Calculated properties

[r²SCAN+rVV10 with HSE06 band edges] monolayer PtSeS stacked on monolayer WSeS: electron barrier from the lower sheet into the upper = -0.572 eV
[r²SCAN+rVV10 with HSE06 band edges] monolayer PtSTe stacked on monolayer phosphorene: electron barrier from the lower sheet into the upper = -0.012 eV
[r²SCAN+rVV10 with HSE06 band edges] monolayer PtTeSe stacked on monolayer phosphorene: electron barrier from the lower sheet into the upper = -0.597 eV
[r²SCAN+rVV10 with HSE06 band edges] monolayer PtSSe stacked on monolayer PtSe₂: electron barrier from the lower sheet into the upper = 0.207 eV
[r²SCAN+rVV10 with HSE06 band edges] monolayer MoS₂ stacked on monolayer WS₂: electron barrier from the lower sheet into the upper = -0.356 eV
[r²SCAN+rVV10 with HSE06 band edges] monolayer MoSe₂ stacked on monolayer PbFI: electron barrier from the lower sheet into the upper = 0.407 eV
[r²SCAN+rVV10 with HSE06 band edges] monolayer MgAl₂Se₄ stacked on monolayer WSi₂N₄: electron barrier from the lower sheet into the upper = -0.289 eV
[r²SCAN+rVV10 with HSE06 band edges] monolayer ZrSeS stacked on monolayer PtTeSe: electron barrier from the lower sheet into the upper = -0.310 eV
[r²SCAN+rVV10 with HSE06 band edges] monolayer PtSTe stacked on monolayer MoSTe: electron barrier from the lower sheet into the upper = -0.378 eV
[r²SCAN+rVV10 with HSE06 band edges] In2Se3-oct on SbI3: electron barrier from the lower sheet into the upper = -1.302 eV
[r²SCAN+rVV10 with HSE06 band edges] monolayer PtSSe stacked on monolayer WSe₂: electron barrier from the lower sheet into the upper = -0.336 eV
[r²SCAN+rVV10 with HSE06 band edges] monolayer WTeS stacked on monolayer PtS₂: electron barrier from the lower sheet into the upper = -0.105 eV
[r²SCAN+rVV10 with HSE06 band edges] monolayer WTe₂ stacked on monolayer WSeTe: electron barrier from the lower sheet into the upper = -0.388 eV
[r²SCAN+rVV10 with HSE06 band edges] monolayer TiNBr stacked on monolayer MoS₂: electron barrier from the lower sheet into the upper = -1.206 eV
[r²SCAN+rVV10 with HSE06 band edges] monolayer WTe₂ stacked on monolayer ZrS₂ (remark: unreliable, as it has next to no gap): electron barrier from the lower sheet into the upper = 1.212 eV
[r²SCAN+rVV10 with HSE06 band edges] monolayer MgPSe₃ stacked on monolayer InSe: electron barrier from the lower sheet into the upper = 0.508 eV
[r²SCAN+rVV10 with HSE06 band edges] monolayer GeS stacked on monolayer SnSb₂Te₄: electron barrier from the lower sheet into the upper = 1.297 eV
[r²SCAN+rVV10 with HSE06 band edges] monolayer WTe₂ stacked on monolayer WSeS: electron barrier from the lower sheet into the upper = 0.369 eV